1. BaLu2NiO5 in Immm: r2SCAN+U calculated density 8.76 g/cc, energy relative to the most stable decomposition products 17 meV/atom